{"compound": "La2MnN3", "space_group": "#1", "method": "DFT (r2SCAN)", "net magnetic moment μ [μB/atom]": 0.25}
{"compound": "Sr3Sc4O9", "space_group": "#146", "method": "DFT (PBEsol)", "net magnetic moment μ [μB/atom]": 0.00}
{"compound": "Nb8FeRh23", "space_group": "#123", "method": "DFT (PBEsol)", "net magnetic moment μ [μB/atom]": 0.00}
{"compound": "Ag2InAlTe4", "space_group": "I-4", "method": "HSE06+D3", "net magnetic moment μ [μB/atom]": 0.00}
{"compound": "HgTe", "space_group": "#216", "method": "DFT (r2SCAN)", "net magnetic moment μ [μB/atom]": 0.00}
{"compound": "NdMnIrSi2", "space_group": "#129", "method": "DFT (r2SCAN)", "remark": "4f moments left out", "net magnetic moment μ [μB/atom]": 0.00}
{"compound": "Zr4N5", "space_group": "#12", "method": "OFR2", "net magnetic moment μ [μB/atom]": 0.00}
{"compound": "RhSnS", "space_group": "Pbca", "method": "DFT (r2SCAN)", "net magnetic moment μ [μB/atom]": 0.00}
{"compound": "SrMg2Sb2", "space_group": "#164", "method": "DFT (r2SCAN)", "net magnetic moment μ [μB/atom]": 0.00}
{"compound": "K2Sn(SO4)2", "space_group": "R-3m", "method": "DFT (r2SCAN)", "net magnetic moment μ [μB/atom]": 0.00}
{"compound": "cubic Pb2ScTaO6", "space_group": "#225", "method": "hybrid DFT (HSE06)", "net magnetic moment μ [μB/atom]": 0.00}
{"compound": "gudmundite (FeSbS)", "method": "DFT (r2SCAN)", "net magnetic moment μ [μB/atom]": 0.00}